Al2S3 (space group No. 169) (at p = 2 GPa) was studied in PET-OMat-S (machine-learned potential), where its volume equals 20.7 Å³/atom.